HSE06 run on A-La2O3, yttrium at the lanthanum position next to aluminum at the lanthanum position, charge +1, spin 1/2, about C1 symmetry, nucleus: O with 1 Y at 2.30 Å, 3 La at 2.41 to 2.50 Å and 1 O at 2.47 Å, 2.47 Å from the atom with the most spin (remark: a lower, rearranged state exists) finished: ¹⁷O A-tensor eigenvalue of smallest magnitude = -2.12 MHz, intermediate-magnitude principal value of the ¹⁷O hyperfine tensor = -2.40 MHz, ¹⁷O principal hyperfine coupling constant (largest in magnitude) = -103 MHz, core contribution to the ¹⁷O Fermi contact term = 29.0 MHz
HSE06 run on monoclinic ZrO2, nitrogen at the oxygen position next to gallium at the zirconium position, charge +3, spin 1/2, on the O site with 3 Zr at a mean 2.09 Å, about C1 symmetry, nucleus: O with 1 N at 1.29 Å and 2 Zr at 2.18 to 2.43 Å, 1.29 Å from the atom with the most spin finished: ¹⁷O A-tensor eigenvalue of smallest magnitude = 18.2 MHz, intermediate-magnitude principal value of the ¹⁷O hyperfine tensor = 20.3 MHz, ¹⁷O principal hyperfine coupling constant (largest in magnitude) = -111 MHz, core contribution to the ¹⁷O Fermi contact term = 34.7 MHz
HSE06 run on rutile GeO2 (space group P42/mnm), Cu on Ge's site, charge -2, spin 1/2, about C2h symmetry, nucleus: O with 2 Ge at 1.79 Å and 1 Cu at 2.05 Å, 2.05 Å from the atom with the most spin, mean of 2 alike finished: ¹⁷O A-tensor eigenvalue of smallest magnitude = -0.47 MHz, intermediate-magnitude principal value of the ¹⁷O hyperfine tensor = -0.66 MHz, ¹⁷O principal hyperfine coupling constant (largest in magnitude) = -5.72 MHz, core contribution to the ¹⁷O Fermi contact term = 0.61 MHz
HSE06 run on HfSiO4 (space group I41/amd), Co on Hf's site, charge 0, spin 5/2, about Cs symmetry, nucleus: O with 1 Si at 1.66 Å and 1 Hf at 2.15 Å, 2.78 Å from the atom with the most spin finished: ¹⁷O A-tensor eigenvalue of smallest magnitude = 13.6 MHz, intermediate-magnitude principal value of the ¹⁷O hyperfine tensor = 13.8 MHz, ¹⁷O principal hyperfine coupling constant (largest in magnitude) = -56.7 MHz, core contribution to the ¹⁷O Fermi contact term = 19.4 MHz